## ZrO(C4O4) (Pm)
r2SCAN+rVV10 results
V/N: 14.6 Å3/atom

## Zr(CO3)F2 (Cmm2)
DFT-HSE06 results
V/N: 14.3 Å3/atom

## Sr2Cd2As3 (C2/m)
r2SCAN+rVV10 results
V/N: 26.1 Å3/atom

## Na3LiBe2F8 (C2/c)
DFT-PBEsol results
V/N: 10.8 Å3/atom

## RhIrO4 (P2_1/c)
DFT-PBEsol results
V/N: 10.4 Å3/atom

## sodium orthotantalate (P2/c)
r2SCAN+rVV10 results
V/N: 11.9 Å3/atom

## ordered NaI0.25Br0.75 (Pm-3m)
DFT-r2SCAN results
V/N: 28.4 Å3/atom

## Ag5Cu3S4 (R-3m)
DFT-r2SCAN results
V/N: 19.0 Å3/atom